Cs1 Mo1 Nb1 O6 (Ima2)
functional: r2SCAN
magnetic moment per atom: 0.0 μ_B/atom

Cs2 Cu2 S4 Sn1 (C2)
functional: r2SCAN
magnetic moment per atom: 0.0 μ_B/atom

NaCdAs (Pca21)
functional: r2SCAN
magnetic moment per atom: 0.0 μ_B/atom

HoBeSi (P63/mmc)
functional: r2SCAN
remark: 4f moments left out
magnetic moment per atom: 0.0 μ_B/atom

Al2 B2 Mg3 (P-6m2)
functional: r2SCAN
magnetic moment per atom: 0.0 μ_B/atom

La3S4 (I-43d)
functional: r2SCAN
magnetic moment per atom: 0.0 μ_B/atom

Cl6 Ra1 Ru1 (R-3m)
functional: r2SCAN+rVV10
magnetic moment per atom: 0.0 μ_B/atom

H1 Li1 Pd2 (R-3m)
functional: r2SCAN
magnetic moment per atom: 0.0 μ_B/atom

alpha-NaFeO2-type potassium bismuth sulfide
functional: r2SCAN
magnetic moment per atom: 0.0 μ_B/atom

terbium oxychloride (R-3m)
functional: r2SCAN+rVV10
remark: 4f moments left out
magnetic moment per atom: 0.0 μ_B/atom

Ca1 H6 Os1 Sc1 (F-43m)
functional: r2SCAN
magnetic moment per atom: 0.1 μ_B/atom

F11 Hf3 (C2)
functional: r2SCAN
magnetic moment per atom: 0.0 μ_B/atom

molybdenum sesquisulfide (P2_1/m)
functional: r2SCAN+rVV10
remark: the magnetic order is undecided
magnetic moment per atom: 0.0 μ_B/atom

Au1 Pd3 Se1 Tl2 (R-3m)
functional: r2SCAN+rVV10
magnetic moment per atom: 0.0 μ_B/atom

Al6 Ga4 Sn1 (Immm)
functional: LDA
magnetic moment per atom: 0.0 μ_B/atom

Li2AlGe (F-43m)
functional: r2SCAN
magnetic moment per atom: 0.0 μ_B/atom

C4 Mg2 Na6 O16 S1 (Fd-3)
functional: r2SCAN
magnetic moment per atom: 0.0 μ_B/atom

Fe1 Ni1 P2 (P2_1/m)
functional: PBEsol
magnetic moment per atom: 0.0 μ_B/atom

Nb5 Se16 Sn6 (C2)
functional: r2SCAN+rVV10
magnetic moment per atom: 0.0 μ_B/atom

In1 Sr2 (I4/mmm)
functional: r2SCAN
magnetic moment per atom: 0.0 μ_B/atom

Li2BaTiSe4 (I-42m)
functional: r2SCAN
magnetic moment per atom: 0.0 μ_B/atom

C2 Pr1 Rh1 (Amm2)
functional: r2SCAN
remark: 4f moments left out
magnetic moment per atom: 0.0 μ_B/atom

Cs1 Cu2 Rb1 Se2 (Amm2)
functional: r2SCAN+rVV10
magnetic moment per atom: 0.0 μ_B/atom

Br6 In2 Zr1 (I4/m)
functional: r2SCAN+rVV10
magnetic moment per atom: 0.0 μ_B/atom

NiO (Fm-3m)
functional: r2SCAN
magnetic moment per atom: 0.0 μ_B/atom

B4 Ir1 Re1 (P-6m2)
functional: r2SCAN
magnetic moment per atom: 0.0 μ_B/atom

ScBeSi (P63/mmc)
functional: r2SCAN
magnetic moment per atom: 0.0 μ_B/atom

Gd1 H4 Ir2 Sc1 (Amm2)
functional: r2SCAN
remark: the magnetic order is undecided
magnetic moment per atom: 0.0 μ_B/atom

copper(I) selenide (P4_32_12)
functional: r2SCAN+rVV10
magnetic moment per atom: 0.0 μ_B/atom

praseodymium oxybromide (P4/nmm)
functional: r2SCAN+rVV10
remark: 4f moments left out
magnetic moment per atom: 0.0 μ_B/atom

Sc2InTi2N3 (P3m1)
functional: PBEsol
magnetic moment per atom: 0.0 μ_B/atom

Li2 O6 Ta1 V1 (R3)
functional: r2SCAN
magnetic moment per atom: 0.0 μ_B/atom